Compound & Space group & System & Theory & Remark & Result \\
\hline
Ba3SrRu2O9 & P-3m1 & - & HISS & - & highest spin magnetic moment among all atomic sites 1.894 Bohr magnetons \\
TiSn2S6 & R-3 & - & HSE06+D3 & - & atomic volume 22.4 Å^3/atom \\
ordered MoVS1.5Te2.5 & P3m1 & neutral tellurium antisite on the sulfur site (site 3 of 3), 36-atom host supercell, chemical potentials taken from the elemental phases & r2SCAN+rVV10 & doubtful: it includes the strain energy of another functional's geometry & formation energy 0.73 eV \\
YPd6Zn5 (010) & Cmmm & slab thickness = 6.2 Å & DFT-HSE06 & - & calculated bandgap energy 0.00 eV \\
IrSn & P-3m1 & substitutional germanium impurity at the iridium site, on 1 of 18 sublattice sites & DFT-r2SCAN & - & length of lattice vector a 4.049 Å; c-axis length 5.529 Å; average distance from the impurity site to the 8 nearest atoms 2.795 Å; relative change in volume per atom 1.083 % \\
Ba3SrAs & R-3m & substitutional lanthanum impurity at the barium site, on 1 of 21 sublattice sites & r2SCAN+SOC & - & near-Fermi-level density of states (DOS, window half-width ≈ 0.4 eV) 1.052 states/eV per atom \\
ilmenite-type CaSnO3 & - & substitutional zirconium impurity at the calcium site, on 1 of 8 sublattice sites & DSH & - & calculated gap between the highest occupied and lowest unoccupied levels 3.356 eV \\
ordered NbTe1.5Se1.5 & Pm & - & DFT (LDA) & doubtful: it includes the strain energy of another functional's geometry & mixing energy relative to NbTe3 and NbSe3 in the P21/m structure 15.04 meV atom⁻¹ \\
Pb5CdS3Se3 & Pmm2 & neutral cadmium self-interstitial, 24-site supercell & DD-r2SCANH & doubtful & calculated gap between the highest occupied and lowest unoccupied levels 0.156 eV \\
In5AsSb4 & I-4 & (100) surface, 5.1 Å film & GAM & - & calculated direct band gap 0.442 eV \\
Au2AgAlTe4 & I-42m & - & DFT-HSE06 & - & near-Fermi-level density of states (DOS, window half-width ≈ 0.4 eV) 0.485 states/eV per atom \\
Hf2ZrSnSe8 & P2/m & neutral lithium interstitial, 24-site supercell & rVV10 & - & near-Fermi-level density of states (DOS, window half-width ≈ 0.4 eV) 0.191 states/eV per atom \\
NbNiAs & - & film, in (100) orientation,, ≈9 Å thick, As → Ge substitution at the outermost As sites & HISS+SOC & - & near-Fermi-level density of states (DOS, window half-width ≈ 0.2 eV) 0.333 states/eV per atom \\
ordered AlAs0.4Sb0.6 (11-20) & R3m & slab thickness = 6.3 Å & DFT (LDA) & doubtful: it includes the strain energy of another functional's geometry & surface energy γ 0.77 J/m2 \\
Ca3Zn (100) & Pnma & slab thickness = 11.8 Å & DFT-r2SCAN & - & E_vac − EF 2.76 eV \\
Ti2Mo3 & R-3m & - & rVV10 & - & near-Fermi-level density of states (DOS, window half-width ≈ 0.2 eV) 0.993 states/eV per atom \\
baddeleyite-type TiO2 & - & substitutional sodium impurity at the titanium site, on 1 of 8 sublattice sites & r2SCAN+D3(BJ) & - & substitution energy E_sub 10.44 eV \\
In3Ga2AlAs6 & Pm & - & HSE03+SOC & - & calculated max. energy gap near EF 0.462 eV; calculated gap between the highest occupied and lowest unoccupied levels 0.462 eV \\
Cu2FeSnS4 & P-42m & - & DFT-r2SCAN & - & near-Fermi-level density of states (DOS, window half-width ≈ 0.4 eV) 0.168 states/eV per atom; highest spin magnetic moment among all atomic sites 3.190 Bohr magnetons \\
Rb10CuAuO4Te2 & I4/mmm & - & MACE-MPA-0 (machine-learned potential) & - & arithmetic mean of the Voigt and Reuss shear moduli 9.98 GPa; E_Hill 25.73 GPa; highest Γ-point phonon frequency of the simulation cell 620.4 cm-1; mixing energy relative to Rb5CuO2Te and Rb5AuO2Te in the P4/mmm structure 0.029 meV atom⁻¹; ν_VRH 0.290; longitudinal acoustic velocity (polycrystalline average) 2.941 km/s \\
D022 Pd3In & - & substitutional gold impurity at the palladium site (site 1 of 2), on 1 of 24 sublattice sites & PET-OMat-S (machine-learned potential) & - & substitution energy E_sub 0.08 eV \\
InBiO4 & Cmmm & N substituting for O (next to 2 Bi and 1 In), 1 in 16 & optB86b-vdW & doubtful: it includes the strain energy of another functional's geometry & substitution energy E_sub 4.31 eV \\
SiO2 & R-3 & substitutional gallium impurity at the silicon site, on 1 of 12 sublattice sites & DFT-PBEsol & - & total spin magnetic moment of the cell 1 Bohr magnetons; highest spin magnetic moment among all atomic sites 0.153 Bohr magnetons \\
Ca2YAu3 & C2/m & - & DFT-r2SCAN & - & near-Fermi-level density of states (DOS, window half-width ≈ 0.4 eV) 0.574 states/eV per atom \\
Ag3Sn & I4/mmm & Cd substituting for Ag (site 1 of 2), 1 in 24 & DFT-r2SCAN & - & length of lattice vector a 4.289 Å; c-axis length 8.275 Å; average distance from the impurity site to the 12 nearest atoms 3.022 Å; relative change in volume per atom 0.776 % \\
Sn3TeSeS4 & - & ultrathin sheet & DFT-PBEsol & - & E_f -0.33 eV per atom \\
Sr2Ir4GeSb3 & P-4m2 & neutral germanium antisite on the iridium site (site 3 of 3), 30-atom host supercell, chemical potentials taken from the elemental phases & PET-MAD-S 1.6 (machine-learned potential) & - & formation energy 1.18 eV \\
cubic CaSiO3 perovskite & - & substitutional rhodium impurity at the calcium site, on 1 of 8 sublattice sites & optB88-vdW & doubtful: it includes the strain energy of another functional's geometry & substitution energy E_sub 9.39 eV \\
Rb3HCl2 & - & film, in (11-20) orientation,, parent-cubic {110} orientation, thickness of about 9 Å, with replacement of the outermost rubidium by cesium & DFT-r2SCAN & - & E_vac − E_VBM 3.85 eV \\
BeSnSb2 (110) & I-42d & slab thickness = 10.7 Å & v2-sregTM & - & E_vac − E_CBM 4.61 eV \\
CaAu2In2 (100) & I4/mmm & slab thickness = 8.6 Å & WC & - & E_vac − EF 3.91 eV \\
ScIrCoIn & F-43m & neutral scandium antisite on the indium site, 32-atom host supercell, chemical potentials taken from the elemental phases & PET-MAD-S 1.6 (machine-learned potential) & - & formation energy -0.91 eV \\